adsorbate-free Cu(111), surface Cu atom (bonded to 9 Cu, and to N of the adsorbate; 0.1 Å above the adsorbate-free surface's top heavy atom; one of 2 alike) beside intact adsorbed tBuNHNH2, at a coverage of 1.14/nm² by RPBE ΔSCF on r²SCAN+rVV10 geometries (remark: its lab check passed, but had no case like this) -> Cu 2p3/2 core-level binding energy relative to EF (calibrated against one experimental peak) 932.52 eV, EB(Cu 2p3/2) − EB(substrate Cu 2p3/2) -0.29 eV